We ran r2SCAN+rVV10 on SiHMe3 adsorbed on bare Ru(0001) (0.99 intact molecules per nm²) (remark: at best metastable, as a reacted form is lower in r2SCAN+rVV10) and found that its shortest bond length between an H atom of the adsorbate and an Ru atom of the surface is 2.02 Å, its largest-magnitude change in C-H bond length on adsorption (signed) is 0.033 Å and its largest-magnitude change in Si-C bond length on adsorption (signed) is 0.016 Å.